Simulation summary

1. hexagonal Fe2(SeO3)3 (ferric selenite) (P6_3/m): optB88-vdW spin moment of Fe 3.63 μB
2. Pb2V2O5(SeO3)2 (P-1): revTPSS lattice constant a 6.866 Å, lattice constant b 7.195 Å, lattice constant c 9.868 Å, cell angle α 96.60 degrees, cell angle β 93.61 degrees, cell angle γ 95.68 degrees
3. Yb-211 (BaCuO5Yb2): r²SCAN+U (remark: in its own antiferromagnetic order) net moment 0.00 μB/atom
4. triclinic CuWO4 (P-1): vdW-DF-cx energy of formation -1.66 eV/atom; vs experimental value: formation enthalpy = -1105 kJ/mol (298 K)